DFT results

Pd2In3 (space group P-3m1, no. 164); r²SCAN (remark: not checked against measurements); Pd s contribution to the projected density of states at the Fermi level: 2 %; PDOS_Pd-p(E_F)/ΣPDOS(E_F): 3 %; PDOS_Pd-d(E_F)/ΣPDOS(E_F): 29 %; In s contribution to the projected density of states at the Fermi level: 12 %; PDOS_In-p(E_F)/ΣPDOS(E_F): 54 %; PDOS_In-d(E_F)/ΣPDOS(E_F): 1 %
W-site-doped 2H-WSe2 (P63/mmc) with an atomic ratio Nb/(W + Nb) of 4.17% (6.7×10²⁰ cm⁻³), layered crystal in bulk form, neutral dopant superlattice, r2SCAN+rVV10 cell parameters of the undoped host, SOC excluded; HSE06 on r²SCAN+rVV10 geometries (remark: this method missed its lab check); calculated E_g(charged) − E_g(neutral) for the undoped host with as many holes in jellium: -0.030 eV
AlSb, Ni replacing Al, chemical potentials referenced to the elemental phases; r²SCAN+rVV10 with HSE06 band edges (remark: not checked against measurements); defect formation energy at mid-gap: 1.58 eV; most stable charge state with the Fermi level at midgap: -1 e
one Bi atom on free-standing monolayer GaS with one S vacancy in the upper face; rev-vdW-DF2 on r²SCAN+rVV10 geometries (remark: the same calculation in r2SCAN+rVV10 missed its lab check; may not be converged); E_b at the lowest-energy site, relative to the free atom (positive = bound): 2.44 eV; relative energy of the permeation transition state (reference: isolated atom): 1.19 eV; most favourable site energy, adatom on the perfect sheet taken as zero: -2.20 eV; E_TS for penetration vs. adatom on the pristine sheet: 1.43 eV
bare TiN(100), reaction Ru(dmbd)(CO)3 → RuC9H10O3* (in which its C bonds to the surface's N; Ru(dmbd)(CO)3 = tricarbonyl(2,3-dimethylbutadiene)ruthenium), 1.16 nm² cell; optB88-vdW//r²SCAN+rVV10 (remark: not checked against measurements); reaction energy from the separated reactants to the adsorbed products: -1.19 eV
TaF4(C2H4)⁻ + F dissociation channel of electron attachment to an isolated TaF5(C2H4) molecule; PBE0-D3(BJ)//ωB97X-D3(BJ) (remark: not checked against measurements); 0 K thermochemical limit for the reaction: 2.87 eV
hydrolytic Si–O bond scission by H3O⁺ in aqueous acid for silicon oxynitride modeled as the Si(NH2)2(OH)-OSiH3 cluster, 3 added explicit waters, c(etchant) = 1 mol/L, along the associative path; ωB97M-V/C-PCM//B3LYP-D4 (remark: this method missed its lab check; in ωB97M-V/SMD it lies below a neighboring minimum, so is no barrier from that side); Gibbs free energy of the second transition state (H transfer) relative to the separated reactants at 25 °C: -10.3 kJ mol⁻¹
dissociation of adsorbed CH3C(CH2)CHC(CH2)CH2 into adsorbed CH3C(CH)CHC(CH2)CH2 and H on Ru(10-15); RPBE//rev-vdW-DF2; transition-state energy relative to the adsorbed reactant: 0.78 eV
an isolated pair of neutral Lu and Hf atoms, lowest electronic state found, relative to the separate atoms; scalar-relativistic LDA (remark: not checked against measurements; lacks spin-orbit coupling, which matters here); pair potential V(r) at r = 1.1 Å: 150.9 eV; pair potential V(r) at r = 1.2 Å: 93.15 eV; pair potential V(r) at r = 1.3 Å: 57.87 eV; pair potential V(r) at r = 1.4 Å: 36.00 eV; pair potential V(r) at r = 1.5 Å: 21.99 eV; pair potential V(r) at r = 1.6 Å: 13.13 eV
a free-standing (001) film of 4 cation layers cut from non-polar orthorhombic (Pbcn) HfO2, indexed on a 4.9 × 5.7 × 5.2 Å cell, bare; HSE06 on r²SCAN+rVV10 geometries (remark: not checked against measurements); surface energy γ (mean of both faces): 1.63 J m-2; total energy relative to the bulk m-phase (P21/c): 778.5 meV per cation; bulk energy difference ΔE, parent phase minus monoclinic (P21/c) phase: 65.5 meV per cation; absolute vacuum-level difference between the two surfaces: 0.00 eV
amorphous In-Ga-Zn-O (In:Ga:Zn = 3:1:1), O atom (bonded to 1 In, 1 Ga and 2 Zn; 2.34 Å from the defect) at an O vacancy holding two H (charge 0; as two H on metals; the missing O was bonded to 3 In and 1 Ga; nearest metals Ga at 1.8 Å, In at 2.3 Å, In at 2.7 Å, In at 2.7 Å and In at 3.4 Å); r²SCAN (remark: such values missed their lab check; a learned potential made the glass); ¹⁷O quadrupole coupling C_Q (eQV_zz/h): -2.02 MHz; EFG asymmetry parameter η: 0.56
gaseous Al(allyl)3; PBE0-D3(BJ); min. d(Al-C) (central atom–ligand): 1.982 Å; longest Al-C bond length, centre to ligand: 3.829 Å; intrinsic atomic orbital charge on the central Al: 1.07 e; net Bader charge on the Al center: 2.28 e
the gas-phase dissociation Co(NMe2) → Co + NMe2; CCSD(T)//ωB97X-D3(BJ) (remark: not checked against measurements; a ground state's spin is unsure); bond strength (BDE, 0 K): 2.62 eV
rutile TiO2 supercell (12 formula units) containing 1 oxygen vacancy and 2 Al substituting for Ti, one quasi-random cell, stress-free, space group P1, the ideal rutile cell's axes a ≤ b, single domain at 0 K and fixed strain; LDA (remark: the same calculation in r2SCAN+rVV10 missed its lab check; the cell is polar, so this may be a frozen ferroelectric's response; undoped rutile TiO2 comes out much too soft); ε_r along c between E = −1 and +1 MV/cm: 128; field-induced polarization at 1 MV/cm along c (stiffer field polarity): 11.12 μC/cm2; stored energy density at 1 MV/cm along c (stiffer field polarity): 5.34 J/cm³; dielectric polarization induced by a c-axis bias of 1 MV/cm of the softer polarity: 11.36 μC/cm2; capacitive energy density at a c-axis field of 1 MV/cm (dielectrically softer polarity): 5.48 J/cm³
Os (space group P63/mmc), I2 stacking fault on (0001), under 3% tensile strain along the plane's normal, counting the work against that constant stress; RPBE on r²SCAN geometries (remark: not checked against measurements); fault energy per unit area: 513 mJ/m²
gas-phase dissociation dmp → (CH3)2NCH2CHCH2 + H, parent molecule: 3-dimethylaminopropyl radical; PBE0-D3(BJ)//ωB97X-D3(BJ) (remark: not checked against measurements); bond strength (BDE, 0 K): 1.50 eV
gas-phase dissociation BCl2(NMe2)⁺ → BCl(NMe2) + Cl⁺; ωB97M-V//ωB97X-D3(BJ) (remark: not checked against measurements); energy of dissociation at 0 K: 9.13 eV
Al3Zr (space group I4/mmm, no. 139), interstitial Al, D0_23 structure; GGA-PBEsol (remark: not checked against measurements); E_f,eff (300 °C, stoichiometric composition): 2.36 eV
adsorbed Rh(C2H4)2 on Al/Rh-terminated RhAl(110); rev-vdW-DF2; minimum adsorbate–surface Rh–Al distance: 2.38 Å; nearest-neighbour distance from adsorbate Rh to surface Rh: 2.82 Å; longest rhodium-carbon bond length in the adsorbate: 2.25 Å; maximum C-C bond length within the adsorbate: 1.40 Å
amorphous oxide of In and Zn in the atomic ratio 2:1, O atom (bonded to 4 In; 2.46 Å from the defect) at an O vacancy holding one H (charge -1; as H on metal; the missing O was bonded to 3 In and 1 Zn; nearest metals Zn at 1.8 Å, In at 1.8 Å, In at 2.2 Å, Zn at 2.9 Å and In at 3.2 Å); LAK on r²SCAN geometries (remark: such values missed their lab check; a learned potential made the glass; it may ionize in a larger cell; metals trap two of the electrons, and in HSE06 such forms are almost never as stable as charge +1); ¹⁷O quadrupole coupling C_Q (eQV_zz/h): 2.67 MHz
gaseous Zr(allyl)Cl3, name: (allyl)trichlorozirconium; ωB97M-V//ωB97X-D3(BJ) (remark: not checked against measurements); ionization energy without geometry relaxation: 9.14 eV; adiabatic IE: 8.48 eV; E(neutral) − E(anion) with both at the neutral equilibrium geometry: 1.05 eV; adiabatic electron affinity: 1.66 eV; anion vertical electron detachment energy (VEDE): 2.10 eV
pristine am-InGaZnO4 surface, O atom (bonded to H and C, and to Zn of the surface; donating an H bond to O) of intact adsorbed iPrOH, adsorbed at a surface density of 0.86 × 10¹⁴ per cm²; r²SCAN ΔSCF on r²SCAN+rVV10 geometries (remark: not checked against measurements; one small patch, and a learned potential made the glass); core-level O 1s binding-energy shift (relative to O bonded to H and C in gaseous iPrOH): 0.20 eV; initial-state part of the O 1s shift (relative to O bonded to H and C in gaseous iPrOH): 2.21 eV; final-state (screening) part of the O 1s shift (relative to O bonded to H and C in gaseous iPrOH): -2.01 eV
a-SiO2 surface at a coverage of 4.1 F nm⁻², etch step (*O)SiF3 + FNO(g) → *ONO + SiF4(g) (FNO breaking the last Si-O back bond; once the site has reacted with 1 HF), initial coordination shell of the reacting Si: 3 F at 1.56, 1.57 and 1.57 Å plus 1 O at 1.61 Å, scissile bond 1.61 Å, supercell area 1.45 nm²; transition-state theory on rev-vdW-DF2//r²SCAN+rVV10 (remark: r2SCAN+rVV10 missed its lab check on barriers; a lower path may exist; one patch of a glass that a learned potential made; one site of one small amorphous model; the surface is metastable, as it has a lower form); log10 of the elementary-step rate per free surface site in s⁻¹ from the gas at p = 1 Torr and T = 25 °C: -5.4; log10 of the elementary-step rate per free surface site in s⁻¹ from the gas at p = 1 Torr and T = 250 °C: -2.9; log10 of the elementary-step rate per free surface site in s⁻¹ from the gas at p = 1 Torr and T = 600 °C: -1.3; log10 of the rate constant in s⁻¹ for passage from the adsorbed state through the TS at 25 °C: 2.7; log10 of the rate constant in s⁻¹ for passage from the adsorbed state through the TS at 250 °C: 5.9
gas-phase dissociation CH2FCH=CH2⁺ → CH2FCCH2 + H⁺, parent molecule: 3-fluoropropene; ωB97M-V//ωB97X-D3(BJ) (remark: not checked against measurements); energy of dissociation at 0 K: 8.30 eV